Calculated properties

Task: estimate the r²SCAN result for the (100) surface of Ba8Ta9O27 (P4/mmm).
Answer: electron work function 1.99 eV

Q: What does r²SCAN give for C2FeNd (#9)?
A: The ΔHf is -0.21 eV/atom.